OFR2 predicts that MgTiCuZn (F-43m) has a N(E) within ~0.2 eV of EF of 0.514 states/eV per atom and a mean magnitude of the group velocity on the Fermi surface of 4.244 10⁵ m/s.